Sr3Ti2ZrO9 (space group P-3m1) / GGA-PBEsol (remark: without LO-TO splitting) / highest zone-center phonon frequency 845 cm⁻¹
tetragonal Ta₅V (space group P4/mmm), +1.5% uniaxial strain along [110] / r²SCAN (remark: without LO-TO splitting) / highest zone-center phonon frequency 212 cm⁻¹